DFT results

1. α-cristobalite SiO2(101) with 4.9 single silanols per nm², C atom (in C2H6Ga; bonded to 3 H and C) of the adsorbed product of the step O-GaEt2* → O-GaHEt* + CH2=CH2 (earlier: GaEt3 binds at O-H and loses Et as C2H6), coverage 0.61 per nm²: HSE06 ΔSCF on r²SCAN+rVV10 geometries (remark: not checked against measurements; the product may have lower forms) ΔE<sub>B</sub>(C 1s) relative to C bound to 3 H and C in the free Ga(C2H5)3 molecule -0.41 eV